Calculated properties

GaCr2TaO8 [Cmmm] by r²SCAN → maximum local magnetic moment 1.83 μB, μ_0M_s 0.38 T, magnitude of the spin polarization at the Fermi level 100 %, energetic preference for ferromagnetism over the lowest-lying alternative ordering 20 meV per magnetic atom